{"formula": "Nb4Mo3Pt", "sg": "Pmmm", "case": "+4.5% biaxial strain in the (001) plane", "xc": "GAM", "mean density of states in a window of roughly ±0.2 eV centred on EF [states/eV per atom]": 0.761, "E_strain [meV per atom]": 66.47, "avg. in-plane stress (+ = tension) [GPa]": 13.56}
{"formula": "LaMn2AlGaGe", "sg": "No. 99", "xc": "PBEsol+SOC", "mean density of states in a window of roughly ±0.2 eV centred on EF [states/eV per atom]": 0.768, "max. atomic spin moment ms [μB]": 0.945, "max. abs. orbital moment on a single atom [μB]": 0.018}